First-principles data

Crystal & Case & Theory & Remark & ΔE$_{TS}$ relative to the clean surface (gas-phase reference for both) [eV] \\
\hline
cleavage of H$_{2}$O$_{2}$* into OOH* and H* on the (111) face of iridium predosed with 2.5 Me-amd per square nanometre & 1.61 nm² cell, Me-amd: N,N'-dimethylacetamidinate & r²SCAN+rVV10//rev-vdW-DF2 & the same calculation in rev-vdW-DF2 missed its lab check on clean surfaces' barriers; it binds differently on the clean surface; the clean surface's cell may differ in width & -0.32 \\
CH$_{3}$OH* → CH$_{3}$* + OH* on CH$_{2}$CHCH$_{2}$-precovered Rh(111) (3.0 CH$_{2}$CHCH$_{2}$/nm²) & 1.01 nm² of surface per periodic cell & rev-vdW-DF2 & this method missed its lab check on clean surfaces' barriers; a lower path, on which other bonds change too, may exist; it binds differently on the clean surface & 0.30 \\
the reaction Ru(PhEt)* → Ru(cyclo[C(CH2CH2)CHCHCHCHCH])* + H* on Ru(10-15) precovered with 13.3 O per nm² & 1.35 nm² cell, PhEt: ethylbenzene & optB88-vdW//rev-vdW-DF2 & the same calculation in rev-vdW-DF2 missed its lab check on clean surfaces' barriers; the surface itself rearranges; the search may have missed a lower arrangement of the layer; it binds differently on the clean surface & 3.09 \\
the reaction CH3OH* + I* → CH3O* + HI* on Mo(321) precovered with 5.4 I per nm² & 1.11 nm² cell & rev-vdW-DF2 & this method missed its lab check on clean surfaces' barriers; it binds differently on the clean surface & 1.54 \\